r2SCAN predicts that an In atom (bonded to 7 O; to 6 O without the defect; 2.81 Å from the defect) at interstitial H (charge -1; as a hydroxyl; nearest metals Zn at 2.4 Å, Zn at 2.5 Å, In at 2.5 Å, In at 2.6 Å and In at 2.7 Å) in amorphous In-Zn oxide (In:Zn = 1:1) (remark: not checked against measurements; a learned potential made the glass; it may ionize in a larger cell; metals trap two of the electrons, and in HSE06 such forms are almost never as stable as charge +1; includes a lasting rearrangement of the glass; without the cell's charged background, about 0.2 eV higher per unit of positive charge; with the core hole its sign may differ) has an initial-state ΔBE(In 1s) vs. the In mean in the defect-free film of -0.08 eV and a defect-induced initial-state shift in the In 1s binding energy of the same atom of -0.22 eV. r2SCAN predicts that an In atom (bonded to 5 O; 3.02 Å from the defect) at an O vacancy holding one H (charge -1; as H on metal; the missing O was bonded to 1 In, 1 Ga and 2 Zn; nearest metals Zn at 1.9 Å, Zn at 2.1 Å, In at 2.7 Å, Ga at 2.7 Å and Zn at 3.1 Å) in amorphous InGaZnO4 (a-InGaZnO4) (remark: not checked against measurements; a learned potential made the glass; metals trap two of the electrons, and in HSE06 such forms are almost never as stable as charge +1; without the cell's charged background, about 0.2 eV higher per unit of positive charge; with the core hole its sign may differ) has an initial-state ΔBE(In 1s) vs. the In mean in the defect-free film of -0.28 eV and a defect-induced initial-state shift in the In 1s binding energy of the same atom of -0.24 eV.